Calculated properties

crystal  symmetry  case  method  density of electronic states g(E) within roughly 0.4 eV on either side of the Fermi level [states/eV per atom]  spin polarisation of the electronic states near the Fermi level [%]  total spin magnetic moment of the cell [Bohr magnetons]  maximum local spin moment [Bohr magnetons]
cubic IrSn₂  Fm-3m, cubic  substitutional cobalt on the tin site, substitution level 1/16  DFT (PBEsol)  0.527  -7.59  1.749  1.681